| compound | symmetry | theory | calculated E$_{gap}$ [eV] |
|---|---|---|---|
| Ca2GeO4 | Pnma | evGW0 | 6.83 |